First-principles data

InCaBr₃, film with its surfaces parallel to the (010) planes, thickness ≈ 14 Å, Tl substituted for the outermost In by HISS+SOC → computed E_gap 3.27 eV
hexagonal YSeF (yttrium fluoroselenide) (P6₃/mmc, No. 194), (112̄0) facet, 9.9-Å-thick slab by DFT-HSE06 → computed E_gap 3.15 eV
TaIrCo (P63/mmc) by DFT-PBEsol → computed E_gap 0.00 eV
BaLa2Zn3 (P4/mmm), (110) surface, 8.0 Å film by optB88-vdW → computed E_gap 0.00 eV
tetragonal Al₃PAs₂ (100) (I4̄m2, No. 119), 6.0-Å-thick slab by DFT-r2SCAN → computed E_gap 0.54 eV
hexagonal InPd₂La₃Mg₃ (P6̄2m, No. 189) by DFT-HSE06 → computed E_gap 0.00 eV
orthorhombic SiTe (silicon monotelluride) (Cmc2₁, No. 36) by HSE06+D3 → computed E_gap 1.02 eV; vs experiment: SiTe (amorphous): optical gap 1.24 eV (mobility edge to mobility edge transition, pump-probe reflectivity)
Nb5Ir4Pd (P4/mmm), (110) surface, 4.0 Å film by DFT-r2SCAN → computed E_gap 0.00 eV